First-principles data

Crystal, Case, Method, Remark, Interface N replacement energy vs. the stoichiometric interface and N2 and O2 at 0 K (uncorrected) [eV per N replaced]
"w-Al0.67Sc0.33N(0001) capacitor (Pt(111) electrodes, shorted, V = 0)", "8 cation planes thick, ordered alloy with zigzag chains of the rarer cation, fcc Pt strained to fit the film, abrupt single-domain model, with 1 N removed and 1 O added for each outermost cation at its top interface, polarized toward the top interface", spin-polarized r2SCAN+rVV10 on geometries relaxed without spin, not checked against measurements; includes any change in the interface's reconstruction, -3.10